Computed values

Compound; System; Theory; Remark; Average ion-clamped dielectric constant ε∞
monoclinic ZrO2 (P21/c) alloyed with Si and Sn at 6.25% and 6.25% of the metal sites, respectively; zero stress, one Zr28Si2Sn2O64 special quasirandom structure (SQS); HSE06; "not checked against measurements; a more distorted form of the stress-free monoclinic phase is lower"; 4.41
tetragonal Hf0.5Zr0.5O2 in P42/nmc with Al at 3.12% and Ga at 3.12% of the cation sites and O vacancies at 1.56% of the O sites for charge neutrality; zero stress, one Hf15Zr15AlGaO63 special quasirandom structure (SQS); PBEsol; "not checked against measurements; the tetragonal cell is distorted, and is tetragonal only on average; the cell is held, and may deform if free"; 5.25
HfO2 in the tetragonal P42/nmc structure with Al replacing 6.25% of the cations, charge-balanced by vacancies on 1.56% of the O sites; in-plane lattice fixed to the polar phase's (001) plane at -3% biaxial strain, most stable orientation of this phase, one Hf30Al2O63 special quasirandom structure; r²SCAN+rVV10; "not checked against measurements; the tetragonal cell is distorted, and is tetragonal only on average"; 4.63
tetragonal (P42/nmc) ZrO2 with Al on 6.25% of the cation sites and compensating vacancies on 1.56% of the O sites; clamped to the polar phase's (111) plane at +2% biaxial strain, in its own lowest orientation, one quasi-random Zr30Al2O63 cell; LDA; "not checked against measurements; the tetragonal cell is distorted, and is tetragonal only on average"; 5.37